optB88-vdW run on tetragonal Ba2SrAg [No. 123] finished: resistivity times mean free path, ρλ (in the basal plane) = 22.19 10⁻¹⁶ Ω m², resistivity times mean free path, ρλ (along c) = 23.91 10⁻¹⁶ Ω m²
r2SCAN run on V3Al [P4/mmm] finished: resistivity times mean free path, ρλ (in the basal plane) = 9.914 10⁻¹⁶ Ω m², resistivity times mean free path, ρλ (along c) = 25.36 10⁻¹⁶ Ω m²
PBEsol run on Y2ZrAg3 [P-3m1] finished: resistivity times mean free path, ρλ (in the basal plane) = 10.79 10⁻¹⁶ Ω m², resistivity times mean free path, ρλ (along c) = 11.60 10⁻¹⁶ Ω m², Poisson's ratio (Hill average) = 0.386, longitudinal speed of sound in a polycrystal = 3.905 km/s, transverse speed of sound in a polycrystal = 1.680 km/s, elastic Debye temperature = 202.5 K
r2SCAN run on tetragonal Y2CuGa [No. 123] finished: resistivity times mean free path, ρλ (in the basal plane) = 15.10 10⁻¹⁶ Ω m², resistivity times mean free path, ρλ (along c) = 16.75 10⁻¹⁶ Ω m²
PBEsol run on hexagonal CaMgGe [No. 194] finished: resistivity times mean free path, ρλ (in the basal plane) = 47.66 10⁻¹⁶ Ω m², resistivity times mean free path, ρλ (along c) = 50.19 10⁻¹⁶ Ω m², Poisson's ratio (Hill average) = 0.191, longitudinal speed of sound in a polycrystal = 5.209 km/s, transverse speed of sound in a polycrystal = 3.220 km/s, elastic Debye temperature = 374.0 K
PBEsol run on tetragonal BaPt2Cu2 [No. 139] finished: resistivity times mean free path, ρλ (in the basal plane) = 28.13 10⁻¹⁶ Ω m², resistivity times mean free path, ρλ (along c) = 11.05 10⁻¹⁶ Ω m², Poisson's ratio (Hill average) = 0.392, longitudinal speed of sound in a polycrystal = 3.481 km/s, transverse speed of sound in a polycrystal = 1.465 km/s, elastic Debye temperature = 184.0 K
r2SCAN run on tetragonal La2RhGa [No. 123] finished: resistivity times mean free path, ρλ (in the basal plane) = 14.16 10⁻¹⁶ Ω m², resistivity times mean free path, ρλ (along c) = 10.10 10⁻¹⁶ Ω m²
PBEsol run on tetragonal YZrC2 [No. 123], on the lattice of YZrN2 finished: resistivity times mean free path, ρλ (in the basal plane) = 9.311 10⁻¹⁶ Ω m², resistivity times mean free path, ρλ (along c) = 9.442 10⁻¹⁶ Ω m²
PBEsol run on Ca2AgZn [P4/mmm] finished: resistivity times mean free path, ρλ (in the basal plane) = 10.11 10⁻¹⁶ Ω m², resistivity times mean free path, ρλ (along c) = 9.704 10⁻¹⁶ Ω m², Poisson's ratio (Hill average) = 0.285, longitudinal speed of sound in a polycrystal = 3.887 km/s, transverse speed of sound in a polycrystal = 2.132 km/s, elastic Debye temperature = 245.8 K
r2SCAN run on rhombohedral AuIn2Ga [No. 160] finished: resistivity times mean free path, ρλ (in the basal plane) = 11.74 10⁻¹⁶ Ω m², resistivity times mean free path, ρλ (along c) = 9.715 10⁻¹⁶ Ω m²
PBEsol run on tetragonal TiCoAl [No. 107], -1% uniaxial strain along [001] finished: resistivity times mean free path, ρλ (in the basal plane) = 11.95 10⁻¹⁶ Ω m², resistivity times mean free path, ρλ (along c) = 13.11 10⁻¹⁶ Ω m², energy relative to the unstrained cell = 0.549 meV/atom, uniaxial stress, positive in tension = -1.031 GPa
PBEsol run on LaAgZnGa2 [I-4m2] finished: resistivity times mean free path, ρλ (in the basal plane) = 15.71 10⁻¹⁶ Ω m², resistivity times mean free path, ρλ (along c) = 11.39 10⁻¹⁶ Ω m², Poisson's ratio (Hill average) = 0.274, longitudinal speed of sound in a polycrystal = 4.389 km/s, transverse speed of sound in a polycrystal = 2.448 km/s, elastic Debye temperature = 300.4 K